formula; system; functional; remark; Mg partial atomic charge (Hirshfeld) [e]; OH group charge (Hirshfeld) [e]; Hirshfeld charge on the 1-dimethylamino-2-propoxo ligand [e]; integrated spin density on the Mg atom (Hirshfeld partitioning); Hirshfeld spin population of the OH ligand; Hirshfeld spin population on the 1-dimethylamino-2-propoxo ligand
gaseous Mg(OH)(dmap)⁻; doublet, anion of: (1-dimethylamino-2-propoxo)(hydroxo)magnesium; ωB97X-D3(BJ); the ion is at best metastable; 0.00; -0.46; -0.54; 0.80; 0.06; 0.14